[r2SCAN-L] VS (vanadium(II) sulfide) (P-6m2, #187): density of states within about 0.2 eV of the Fermi level = 0.796 states/eV per atom, mean Fermi velocity = 3.283 10⁵ m/s
[HSE06] Pt (platinum), +1% biaxial strain in the (110) plane, other dimensions held: density of states within about 0.2 eV of the Fermi level = 1.451 states/eV per atom, mean Fermi velocity = 4.910 10⁵ m/s, energy relative to the unstrained cell = 5.065 meV/atom, mean in-plane stress, positive in tension = 5.225 GPa
[LDA] CaIr2O6 (P-31m, #162), on the lattice of BaIr2O6: density of states within about 0.2 eV of the Fermi level = 0.841 states/eV per atom, spin polarisation near the Fermi level = 64.23 %, largest spin moment on one atom = 0.423 μB
[LDA] AgSn2Te3 (Immm), +1% uniaxial strain along [010]: density of states within about 0.2 eV of the Fermi level = 0.367 states/eV per atom, energy relative to the unstrained cell = 1.039 meV/atom, uniaxial stress, positive in tension = 1.131 GPa